First-principles data

compound, symmetry, functional, remark, result
NiAlH6, R-3, DFT (r2SCAN), -, density of states within about 0.2 eV of the Fermi level 0.154 states/eV per atom; shear modulus (Hill average) 36.99 GPa; Young's modulus (Hill average) 79.74 GPa; elastic constant C11 72.51 GPa; elastic constant C12 -13.48 GPa; elastic constant C13 19.40 GPa
rhombohedral LaAlPAs, "R3m, no. 160", MACE-MPA-0+D3(BJ) (machine-learned potential), without LO-TO splitting, highest zone-center phonon 399 cm⁻¹